Crystal	Space group	Functional	DOS at the Fermi level [per eV per atom]
Ca10Pt7Ge3	P63/mcm	r2SCAN	0.18
Pt2Sc2GeSi3	Cm	r2SCAN	0.25
TaLiH4	P4/mmm	r2SCAN	0.057
CoTaHf	Ima2	r2SCAN	0.92
Bi2InBa2	Cmc21	r2SCAN+rVV10	0.37
Pt2ScGe	P63/mmc	r2SCAN	0.33
In2NbZr3	Cmmm	r2SCAN	0.61
Ir5RuV2	Amm2	r2SCAN	0.48